First-principles data

Crystal & Space group & Method & Result \\
\hline
NiPd$_2$Pt & P4/mmm & r2SCAN & minimum Ni–Pt interatomic distance 2.71 Å; smallest palladium–palladium separation d$_{min}$ 2.71 Å \\
La$_2$PtP$_2$ & P6$_3$/mmc & r2SCAN & minimum Pt–P interatomic distance 2.45 Å; minimum La–P interatomic distance 3.02 Å \\
MgPtZn$_2$ & I4/mmm & r2SCAN & minimum Mg–Pt interatomic distance 2.71 Å; smallest zinc–zinc separation d$_{min}$ 2.71 Å \\
MnPd$_2$F$_8$ & C2/c & r²SCAN+U & minimum Mn–F interatomic distance 1.81 Å; minimum Pd–F interatomic distance 1.94 Å \\
BaPtSn2Ge & I4mm & r2SCAN & minimum Pt–Ge interatomic distance 2.47 Å; minimum Pt–Sn interatomic distance 2.70 Å; minimum Ba–Ge interatomic distance 3.52 Å \\
Gd$_2$C$_3$ & I$\bar{4}$3d & r2SCAN & smallest carbon–carbon separation d$_{min}$ 1.33 Å; minimum Gd–C interatomic distance 2.55 Å \\
Au4Al2Sn & R-3m & r2SCAN & minimum Au–Al interatomic distance 2.54 Å; minimum Au–Sn interatomic distance 2.75 Å \\
Ni4GeP & Pnma & r2SCAN & minimum Ni–P interatomic distance 2.22 Å; minimum Ni–Ge interatomic distance 2.28 Å \\
Ca$_2$PtGeSi$_2$ & Fmmm & r2SCAN & minimum Pt–Si interatomic distance 2.33 Å; minimum Ge–Si interatomic distance 2.40 Å; minimum Ca–Si interatomic distance 3.16 Å; minimum Ca–Ge interatomic distance 3.22 Å \\
Sc$_3$Re$_2$Si$_4$ & C2/c & r2SCAN & minimum Re–Si interatomic distance 2.43 Å; smallest silicon–silicon separation d$_{min}$ 2.45 Å; minimum Sc–Si interatomic distance 2.58 Å \\
Cu$_3$Au$_4$Al & I4/mmm & r2SCAN & minimum Au–Al interatomic distance 2.68 Å; minimum Cu–Au interatomic distance 2.68 Å \\
C$_{20}$H$_{34}$N$_4$O$_{18}$U$_2$ & P$\bar{1}$ & r²SCAN+rVV10 & minimum H–O interatomic distance 0.99 Å; minimum N–H interatomic distance 1.04 Å; minimum H–C interatomic distance 1.09 Å; minimum C–O interatomic distance 1.24 Å; minimum N–C interatomic distance 1.46 Å; minimum U–O interatomic distance 1.78 Å \\
V2Ru3Ir3 & P-6m2 & r2SCAN & minimum V–Ru interatomic distance 2.64 Å; minimum V–Ir interatomic distance 2.65 Å \\
Zr$_4$RuRh$_3$ & I4/mmm & r2SCAN & minimum Zr–Rh interatomic distance 2.80 Å; minimum Zr–Ru interatomic distance 2.83 Å \\
Rb$_3$Pu(PO$_4$)$_2$ & C2/m & r²SCAN+U & minimum P–O interatomic distance 1.52 Å; minimum Pu–O interatomic distance 2.36 Å; minimum Rb–O interatomic distance 2.76 Å \\
Ca$_2$Cu$_4$InSn$_3$ & P$\bar{4}$m2 & r2SCAN & minimum Cu–Sn interatomic distance 2.53 Å; minimum Cu–In interatomic distance 2.66 Å; minimum Ca–Sn interatomic distance 3.32 Å \\